Calculated properties

Q: What does HSE06 give for VNiAs (space group Pnma) (+1% uniaxial deformation along [100])?
A: The computed bandgap is 0.00 eV.

Q: What does EAM (force field) give for Zr3Fe2Cu (space group Cmmm) (+2% biaxial strain in the (001) plane)?
A: The strain energy Es is 5.000 meV per atom and the mean in-plane normal stress in the tension-positive convention is 2.485 GPa.